Simulation summary

O_i close to the Si(110)–SiO2 boundary, 3.2 Å into the amorphous SiO2 from interface 1, bonded to 2 Si at charge 0, bonded to 1 H + 1 Si at charge -2 by HSE06 (remark: one site in one model; one charge is only metastable; its rebonding leaves an atom further out short of a bond; this method missed its lab check) => transition level above valence band of Si (0/-1) 1.81 eV, transition level below conduction band of Si (0/-1) -0.69 eV, transition level above valence band of amorphous SiO2 (0/-1) 5.35 eV, transition level below conduction band of amorphous SiO2 (0/-1) 2.12 eV
O vacancy near the interface of HfO2/SiO2 on Si(001) (model 2), 4.6 Å inside the amorphous HfO2 layer from interface 3 (second SiO2/HfO2 boundary), 3 Hf neighbours bonded by HISS (remark: one site in one model; one charge is only metastable; not converged with the cell's size; a lower structure may be missing; the same calculation in HSE06 missed its lab check) => transition level above valence band of Si (+2/+1) 1.69 eV
missing O atom near the interface of an Al2O3 film on Si(001), 0.5 Å deep in amorphous Al2O3, measured from interface 2, the lower (001) face of Si, at a site with 1 Al and 1 Si nearest neighbours by HSE06 (remark: one site in one model; a metastable level; includes a wider rearrangement of the stack; not converged with the cell's size; a lower structure may be missing; this method missed its lab check) => transition level above valence band of Si (+2/+1) 0.52 eV, transition level below conduction band of Si (+2/+1) 0.61 eV, transition level above valence band of amorphous Al2O3 (+2/+1) 3.90 eV, transition level below conduction band of amorphous Al2O3 (+2/+1) 1.54 eV
missing O atom near the interface of a Si4O5N2 film on Si(001), z = 0.6 Å into amorphous Si4O5N2, with z = 0 at interface 1 by HSE06 (remark: one site in one model; one charge is only metastable; this method missed its lab check) => transition level above valence band of Si (+2/+1) -0.09 eV, transition level above valence band of Si (+2/0) -0.36 eV, transition level above valence band of Si (+1/0) -0.62 eV, transition level above valence band of Si (0/-1) 1.62 eV, transition level above valence band of Si (-1/-2) 1.94 eV
near-interface N–H complex (N on the Si site) in HfO2/Si(001), in the silicon, 2.1 Å away from interface 1 with HfO2, top (001) face by HSE06 (remark: one site in one model; includes a wider rearrangement of the stack; its depth differs with its charge; this method missed its lab check) => transition level above valence band of Si (+2/0) 0.26 eV
N vacancy with added H and F near the interface of Si3N4 on Si(001), 0.1 Å deep in Si, measured from interface 1 by HISS (remark: one site in one model; one charge is only metastable; the same calculation in HSE06 missed its lab check) => transition level above valence band of Si (0/-1) 1.65 eV
interstitial H near the interface of Si2N2O on Si(001), 0.5 Å into the Si from interface 1, bonded to 1 Si at charge +1, bonded to 1 Si at charge -1 by HSE06 (remark: one site in one model; includes a wider rearrangement of the stack; not converged with the cell's size; this method missed its lab check) => transition level above valence band of Si (+1/-1) 0.77 eV, transition level below conduction band of Si (+1/-1) 0.36 eV, transition level above valence band of amorphous Si2N2O (+1/-1) 2.27 eV, transition level below conduction band of amorphous Si2N2O (+1/-1) 2.74 eV